Simulation summary

[HISS] Si dangling bond (backed by two O and one Si) with added CH3 near the interface of SiO2 on Si(001) (model 2), z = 0.9 Å into amorphous SiO2, with z = 0 at interface 1 (remark: one site in one model; a nearby site is lower; a lower state of another sort isn't counted; the site was built around H, so may be tight; a lower structure may be missing; its depth differs with its charge; not checked against measurements): E_bind (>0 = bound) relative to free CH3•, charge 0 before and after = 3.47 eV